Calculated properties

- InGaZnO$_{4}$ with an amorphous structure, Zn atom (neighbours O at 1.93, 1.97, 2.05 and 2.11 Å; H at 1.73 Å; nearest metal In at 3.16 Å; 1.73 Å from the defect) at interstitial H (charge 0; as H on metal; nearest metals Zn at 1.7 Å, Zn at 2.7 Å, Zn at 2.8 Å, Ga at 2.9 Å and Zn at 3.0 Å): LAK on r2SCAN geometries (remark: a learned potential made the glass; this form is never the stable one in HSE06) integrated s spin density within the atom's PAW sphere -0.001 electrons, on-site p spin magnetisation within the PAW radius 0.006 electrons, d component of the site-projected spin magnetisation (PAW sphere) 0.089 electrons